Calculated properties

[transition-state theory on optB88-vdW//r2SCAN+rVV10] clean Cu(111) surface, reaction Ru(EtCp)2 → C14H17Ru* + H* (by C-H scission; Ru(EtCp)2 = bis(ethylcyclopentadienyl)ruthenium) at a full inhibitor layer of butylamine (bound by BuNH2 → C4H10N* + ½ H2; 6.1 per nm²), less one molecule per cell,, 1.48 nm² supercell, gas pressure 10 Pa (remark: not checked against measurements; an unconfirmed saddle; with estimated vibrations): Arrhenius parameter Ea for the rate constant from the adsorbed state at 250 °C = 2.28 eV, log10 k_fwd (k_fwd in s⁻¹, adsorbed reactant) at 250 °C = -8.1, common logarithm of the rate coefficient for the reverse process (per second) at 250 °C = 10.0, log10 of the fraction of impinging molecules that react at 250 °C = -17.6
[transition-state theory on HSE06-D3(BJ)//r2SCAN+rVV10] O-MoOF3*-bearing amorphous SiO2 surface with 4.1 OH per nm², made by O-H* + MoOF4 → O-MoOF3* + HF, reaction MoOF3* + H2 → MoHOF2* + HF, 1.45 nm² supercell, gas pressure 10 Pa (remark: not checked against measurements; one patch of a glass that a learned potential made; the slab has a lower form): Arrhenius parameter Ea for the rate constant from the adsorbed state at 250 °C = 1.78 eV, log10 k_fwd (k_fwd in s⁻¹, adsorbed reactant) at 250 °C = -7.5, common logarithm of the rate coefficient for the reverse process (per second) at 250 °C = 8.0, log10 of the fraction of impinging molecules that react at 250 °C = -19.4
[transition-state theory on r2SCAN+rVV10] amorphous Si3N4 with 4.3 NH2 and 4.3 NH per nm², reaction N-H* + MoCl5 → N-MoCl4* + HCl at a full inhibitor layer of butylamine (bound by BuNH2 → C4H11N*; 1.7 per nm²), 1.16 nm² cell, gas at 10 Pa (remark: not checked against measurements; an unconfirmed saddle; its edge-sharing tetrahedra may be unusually reactive; one patch of a glass that a learned potential made; the slab has a lower form; with estimated vibrations): Arrhenius parameter Ea for the rate constant from the adsorbed state at 400 °C = 0.70 eV, log10(ν / s⁻¹) of the reaction out of the adsorbed state at 400 °C = 13.2, log10 k_fwd (k_fwd in s⁻¹, adsorbed reactant) at 400 °C = 8.0, common logarithm of the rate coefficient for the reverse process (per second) at 400 °C = 11.5, log10 of the fraction of impinging molecules that react at 400 °C = 0.0
[transition-state theory on r2SCAN+rVV10] a-MoO3 surface (4.1 OH nm⁻²) representing the native oxide of molybdenum, reaction OH* + H2 → H* + H2O, 1.46 nm² supercell, gas pressure 10 Pa (remark: this method missed its lab check on barriers; a higher saddle may lie on the way; a lower path may exist; one patch of a glass that a learned potential made): Arrhenius parameter Ea for the rate constant from the adsorbed state at 250 °C = 1.32 eV, log10(ν / s⁻¹) of the reaction out of the adsorbed state at 250 °C = 11.0, log10 k_fwd (k_fwd in s⁻¹, adsorbed reactant) at 250 °C = -1.7, common logarithm of the rate coefficient for the reverse process (per second) at 250 °C = 12.4, log10 of the fraction of impinging molecules that react at 250 °C = -17.9